Calculations on BaPt2InSn(010) [P2_1/m] (4.7 Å slab) with DFT (r2SCAN) yield a theoretical bandgap energy of 0.0 eV. Calculations on a neutral O vacancy in K2NbRuO6 [Fm-3m] (supercell of 30 atoms) with rMS-RPBEl yield a density of states N(E) averaged over approximately E_F ± 0.4 eV of 0.451 states/eV per atom. Calculations on Hf3Rh2CuGaAl2(010) [Amm2] (18.5 Å slab) with r2SCAN+SOC (remark: doubtful: it includes the strain energy of another functional's geometry) yield a surface formation energy of 2.3 J/m^2. Calculations on a P substitutional on N (site 1 of 5) in Ti2Nb4CN5 [P1] (1-in-15 replacement) with DFT (PBEsol) yield a density of states N(E) averaged over approximately E_F ± 0.4 eV of 0.425 states/eV per atom.